First-principles data

Compound & Symmetry & System & Method & Conduction band minimum below the vacuum level [eV] \\
\hline
BaHfSe3 & Cmcm & (001) surface, 10.4 Å film & BEEF-vdW & 3.7 \\
Cs$_2$PoI$_6$ & No. 225 & (1 1 1) face, 20.3 Å slab & r2SCAN+rVV10 & 4.2 \\
SnSi$_2$Ge$_3$ & No. 36 & (0 1 0) face, 10.5 Å slab, dangling bonds saturated with H & hybrid DFT (HSE06) & 3.5 \\
CaZnOS & No. 186 & (11$\bar{2}$0) face, 9.3 Å slab & r2SCAN+D3(BJ)-ATM & 2.1 \\